| compound | symmetry | functional | remark | net magnetic moment μ [μ_B/atom] |
|---|---|---|---|---|
| barium beryllium oxide (Ba₈Be₂₄O₃₁) | P6̄, hexagonal | DFT (r2SCAN) | - | 0.00 |
| Ba4SrFeOs2O12 | C2/m | r2SCAN+U | - | 0.00 |
| NdPt3B | P4mm | DFT (r2SCAN) | 4f moments left out | 0.00 |
| YGeI | P-3m1 | DFT (r2SCAN) | - | 0.00 |
| cesium rubidium vanadium telluride (CsRb₂VTe₄) | P2₁2₁2₁, orthorhombic | r2SCAN+rVV10 | - | 0.00 |
| rubidium silver cadmium telluride (RbAgCdTe₂) | Cccm, orthorhombic | HSE06+D3 | - | 0.00 |
| Ag₂CoIO₆ | R3, rhombohedral | r2SCAN+U | - | 0.00 |
| BeGaNS | P3m1 | DFT (r2SCAN) | - | 0.00 |
| scandium indium sulfide (ScIn₂S₄) | C2/m, monoclinic | r2SCAN+rVV10 | - | 0.00 |
| YGa3(BO3)3(OH)3 | R3 | DFT (r2SCAN) | - | 0.00 |
| ZnGaSiAs3 | Cm | DFT (r2SCAN) | - | 0.00 |
| gamma-TeO2 | P212121 | DFT (r2SCAN) | - | 0.00 |
| lanthanum(III) tungstate | P1̄, triclinic | r2SCAN0 | - | 0.00 |
| rhombohedral antimony telluride | R3̄m, rhombohedral | r2SCAN+D4 | - | 0.00 |
| BaIn4Se7 | Pc | HSEsol | - | 0.00 |
| Sc2TiB4S | P-6m2 | DFT (r2SCAN) | - | 0.00 |
| Mg₆GeAsN₂ | Fm3̄m, cubic | DFT (r2SCAN) | the magnetic order is undecided | 0.08 |
| potassium aluminum tin phosphide (KAl₃SnP₄) | P6₃mc, hexagonal | r2SCAN+rVV10 | - | 0.00 |
| lead tin oxide (PbSn₂O₅) | Pbam, orthorhombic | DFT (r2SCAN) | - | 0.00 |
| Sr₃MgGe₂O₈ | C2/c, monoclinic | DFT (r2SCAN) | - | 0.00 |
| tristrontium aluminate | R3c, rhombohedral | hybrid DFT (HSE06) | - | 0.00 |
| Li-Bi compound Li₄Bi₃ | Immm, orthorhombic | vdW-DF3-opt2 | - | 0.00 |
| calcium ferrate(IV) | Pnma, orthorhombic | DFT (r2SCAN) | the magnetic order is undecided | 0.00 |
| Ho-Al compound HoAl₃ | R3̄m, rhombohedral | DFT (r2SCAN) | 4f moments left out | 0.00 |